DFT results

SnGeCSiO₈ (Imm2) / DFT-PBEsol / electron band mass: 0.37 mₑ